First-principles data

Q: What does r2SCAN on r2SCAN+rVV10 geometries give for a Cl atom (in CH3AlCl; bonded to Al) of reacted AlMe2Cl (split into CH3AlCl (on Si) and CH3 (on Si)) on Si(100)-p(2×2) (clean, buckled dimers) (adsorbed at a surface density of 0.85 × 10¹⁴ per cm²) (remark: other products may be lower)?
A: The Bader charge on Cl in the ground state is -0.83 e, the Bader charge on core-ionised Cl, counting the hole's positive charge is -0.02 e and the extra electrons in the adsorbate's Bader volumes with the core hole relative to the ground state (overestimate of charge transfer) is 0.31.

Q: What does ωB97M-V//ωB97X-D3(BJ) give for the OH⁺ + VO₂ + 2e⁻ fragmentation channel of gas-phase VO₂(OH) under electron impact (remark: not checked against measurements; unsure, as CCSD(T) disagrees)?
A: The thermodynamic threshold (T = 0 K) is 17.44 eV.